Calculated properties

gaseous H2O2⁻, doublet, rearranged, anion of: hydrogen peroxide by ωB97X-D3(BJ) -> smallest O–H separation 0.960 Å, O–O interatomic distance 2.517 Å